Calculated properties

Compound & Space group & Theory & Remark & Energy of mixing from NaLuSe2 and NaLuS2 in the R-3m structure [meV/atom] \\
\hline
LuNaSeS & P2/m, No. 10 & N12 & doubtful: it includes the strain energy of another functional's geometry & 13.17 \\